Simulation summary

| Compound | Space group | Case | Theory | Remark | Result | measured |
|---|---|---|---|---|---|---|
| Sc$_2$Se$_2$Te | R3m | - | HSE06 hybrid DFT | - | computed energy band gap 0.96 eV | - |
| iron rhodium (FeRh) | - | film, in (110) orientation,, film thickness ~10 Å | GGA-PBEsol | - | electronic density of states near the Fermi level (within about 0.2 eV) 0.897 states/eV per atom; spin polarization ratio near the Fermi energy -57.80 %; maximum atom-resolved spin moment 3.145 μ_B | - |
| TaNbS$_4$ | P6$_3$/mmc | As-on-S substitution (next to 3 Ta), 12.5% As-doped | optB88-vdW | - | electronic density of states near the Fermi level (within about 0.4 eV) 0.566 states/eV per atom | - |
| zirconium titanate (ZrTiO$_4$) | I$\bar{4}$m2 | Nb-on-Ti substitution, -1% biaxial strain in the (001) plane, 1/5 doping | r2SCAN meta-GGA | doubtful | total magnetic moment per cell 0.125 μ_B; maximum atom-resolved spin moment 0.021 μ_B | - |
| lead sesquioxide (Pb$_2$O$_3$) | Cmcm | - | GGA-PBEsol | - | lattice parameter a 3.342 Å; b-axis length 11.07 Å; cell parameter along the c axis 8.157 Å; mass per unit volume 10.17 g/cm³; average nearest-neighbour interatomic distance 2.238 Å; smallest interatomic separation 2.204 Å | Pb2O3 (P21/c): density = 10.05 g/cm³ (298 K) |
| GeSiS$_2$O$_2$ | C2 | - | GGA-PBE | doubtful: the cell and its end members may not have kept one structure | energy relative to the composition-weighted average of GeSiO$_4$ and GeSiS$_4$ in their I$\bar{4}$ forms 64.62 meV per atom | - |
| AlN | - | sheet | rVV10 | - | electron affinity (EA) 2.67 eV | - |
| InSi$_2$TaO$_8$ | I$\bar{4}$m2 | neutral vacant Si site (site 2 of 2), cell size N$_{atoms}$ = 36 | BLYP | - | total magnetic moment per cell 4 μ_B; maximum atom-resolved spin moment 0.769 μ_B | - |